First-principles data

Q: What does PBEsol give for B1 Li2 (R-3m) (cell parameters taken from Mg2B)?
A: The ρλ figure of merit for c-axis transport is 31.68 10⁻¹⁶ Ω m².

Q: What does r2SCAN give for Ba1 Ge2 Mg2 (I4/mmm)?
A: The ΔEf is -0.6 eV per atom.

Q: What does HISS give for Al1 Ga4 Sb5 (I-4)?
A: The atomic volume is 28 Å³ per atom.

Task: estimate the MS-PBEl result for O6 Sn1 Sr1 W1 (P312).
Answer: computed Eg^dir 2.870 eV